DFT results

At the r²SCAN+rVV10 level, a free-standing (0001) film of 6 cation layers cut from hexagonal (P-3m1) La2O3 (indexed on a 3.9 × 3.9 × 6.1 Å cell, 2×2 cell, bare, doped with 1 Lu for La per 53 Å² cell, dopants in the second cation layer) (remark: not checked against measurements) shows a solution energy (taking up bixbyite Lu2O3 and giving off hexagonal La2O3) of 0.548 eV per Lu and a doping-induced change in the vacuum level difference (dopant-side surface minus opposite surface) of 0.06 eV.

At the r²SCAN on r²SCAN+rVV10 geometries level, a free-standing (001) film of 6 cation layers cut from polar orthorhombic (Pca21) HfO2 (polar axis c, 1×2 cell, with 2 × (OH⁻ added on the positive face and H⁺ added on the negative face), doped with 2 Lu for Hf and 1 O vacancy per 52 Å² cell, dopants in the outermost cation layer at the polarization's negative face) (remark: not checked against measurements) shows a Lu doping energy relative to bixbyite Lu₂O₃ as reactant and monoclinic HfO₂ as product of -0.273 eV per Lu.